First-principles data

Task: estimate the DFT-HSE06 result for a pair made of Sc at the Hf position and Sc at the Hf position (Sc_{Hf}–Sc_{Hf}) in ordered Hf0.5Zr0.5O2 (Pc) (polar orthorhombic phase, Hf and Zr in alternate (001) planes, charge -1, spin 1/2, about C1 symmetry, nucleus: Sc with 7 O at 2.06 to 2.30 Å, part of the defect, 2.25 Å from the atom with the most spin) (remark: not checked against measurements; this charge is never the stable one).
Answer: eQV_zz/h at the ⁴⁵Sc nucleus 14.1 MHz and quadrupole asymmetry parameter 0.43

Q: What does rev-vdW-DF2 give for an atomic O adsorbate on the Si-terminated HfSi(210) slab (bulk lattice parameters b < c < a)?
A: The adsorbate net charge from Bader charge analysis is -1.46 e, the work function shift on adsorption at 1 adsorbate per 1.07 nm² is 0.05 eV and the highest harmonic wavenumber of the adsorbate is 508 cm-1.

Q: What does DFT-r2SCAN give for O_i near the a-Al2O3/a-In3GaZn2O8 interface (2.4 Å into the amorphous In3GaZn2O8 from interface 1, bonded to 2 Ga + 1 O at charge +2, bonded to 2 Ga + 1 Zn at charge -2) (remark: one site in one model; the defect moves or rebonds away from this site; not converged with the cell's size; its depth differs with its charge; the same calculation in HSE06 missed its lab check)?
A: The disproportionation energy U_eff for 2 D^q → D^(q+1) + D^(q−1), q = -1 is -0.78 eV.

Task: estimate the optB88-vdW//rev-vdW-DF2 result for CH2CH2OH adsorbed on the Rh(111) surface with 1.9 preadsorbed Cp ligands per nm² (1.57 nm² cell) (remark: the same calculation in rev-vdW-DF2 missed its lab check on clean surfaces).
Answer: formation energy (gas-phase references: CH4, H2O, H2) 1.45 eV